Simulation summary

[r²SCAN+rVV10] clean Ir(111), surface Ir atom (bonded to 9 Ir, and to Br of the adsorbate; level with the adsorbate-free surface's top heavy atom; one of 6 alike) beside reacted Br2 (split into 2 × Br (on Ir)), surface coverage 0.98 nm⁻² (remark: other products may be lower): shortest bond length Ir-Ir = 2.63 Å, longest bond length Ir-Ir = 2.81 Å, bond length Ir-Br (to the adsorbate) = 2.61 Å